* monoclinic HfO2 in P21/c, La on Hf's site next to Sc on Hf's site, charge -1, spin 1/2, about C1 symmetry, nucleus: Hf with 7 O at 2.02 to 2.30 Å, 3.82 Å from the atom with the most spin: DD-PBE0 on HSE06 geometries (remark: this charge is never the stable one; the isotropic part lacks core polarization) ¹⁷⁷Hf isotropic hyperfine parameter a_iso 0.85 MHz, dipolar ¹⁷⁷Hf hyperfine coupling constant T (A∥ = a_iso + 2T) 2.13 MHz
* hafnium zirconate (HfZrO₄) in Pc, (Mg_{Hf}–Ta_{Hf}) defect complex, polar orthorhombic phase, Hf and Zr in alternate (001) planes, charge 0, spin 1/2, about C1 symmetry, nucleus: Hf with 7 O at 2.02 to 2.27 Å, 2.27 Å from the atom with the most spin: PBEsol on HSE06 geometries (remark: the isotropic part lacks core polarization) ¹⁷⁷Hf isotropic hyperfine parameter a_iso -13.7 MHz, dipolar ¹⁷⁷Hf hyperfine coupling constant T (A∥ = a_iso + 2T) -0.55 MHz